Computed values

Formula, Space group, Theory, Result
In2MoO6, "P42/mnm, no. 136", r2SCAN, second-order elastic constant C11 229 GPa; second-order elastic constant C12 172 GPa; second-order elastic constant C13 136 GPa; second-order elastic constant C33 378 GPa; second-order elastic constant C44 68.3 GPa; second-order elastic constant C66 163 GPa
Bi4GeS7, "Cm, no. 8", HSE06 + SOC, effective mass of holes mh along the highest-mass direction 2.0 m_e; mdh* 2.0 m_e; VB effective density of states at room temperature 7e+19 cm⁻³
LaIr2GeSi, I4mm, r2SCAN, B0 149 GPa
In4AsP3, P-43m, r2SCAN+rVV10, electric field gradient asymmetry η at the phosphorus nucleus 0.00
Ag2InSr, "P63/mmc, no. 194", r2SCAN, DOS(EF) 0.43 per eV per atom
As3GaHf2, "P-4m2, no. 115", r2SCAN, volume 18.5 Å3/atom
La2Rh4ScSi3, "P-4m2, no. 115", r2SCAN, volume 18.3 Å3/atom
bismuth antimonide (BiSb), "P2/m, no. 10", r2SCAN+rVV10, E_form 0.00 eV atom⁻¹